Computed values

| crystal | case | functional | remark | result |
|---|---|---|---|---|
| cyclo[CH(SiH₂)CHCHCHCH](ads) → cyclo[CH(SiH)CHCHCHCH](ads) + H(ads) on Mo/Si-terminated MoSi₂(110) (tetragonal phase) | - | rev-vdW-DF2 | not checked against measurements | reaction energy (each species adsorbed separately) 0.14 eV |
| fluorinated monoclinic HfO₂(1̄11) surface at a F coverage of 18.3 nm⁻² | etch step HCl(g) → Cl (on 1 Hf) + H (on 1 O), with the surface's Hf-F and Hf-F formed, and O-Hf and Hf-F parted (HCl splitting its H-Cl bond, starting over Hf and O), periodic surface cell, 1.31 nm² in area | ωB97M-V//r2SCAN+rVV10 | not checked against measurements; the surface is metastable, as it has a lower form | adsorption energy before reaction (negative if bound) -0.36 eV; reaction energy (from the separated reactants to the product) 0.57 eV |
| reaction 1/2 W(s) + HI(g) → 1/2 WI2(s) + 1/2 H2(g) | - | RPBE//rev-vdW-DF2 | not checked against measurements | electronic reaction energy -0.26 eV; reaction free energy with each gas at 1 bar (200 °C) 0.22 eV; reaction free energy with each gas at 1 bar (300 °C) 0.31 eV; reaction free energy with each gas at 1 bar (400 °C) 0.40 eV |
| hydroxylated (0001) slab of wurtzite ZnO (bridging OH: 5.6 nm⁻²) | surface Zn atom (bonded to 3 O; 1.5 Å below the adsorbate-free surface's top heavy atom) beside reacted AlMe3 (split into C2H6Al (on O) and CH3 (on Zn)), coverage 0.92 × 10¹⁴ cm⁻² | r2SCAN on r2SCAN+rVV10 geometries | the slab has an unscreened polarization field; other products may be lower | Bader charge of Zn (ground state) 1.25 e; Bader charge of Zn (with the core hole, counting its charge) 1.83 e |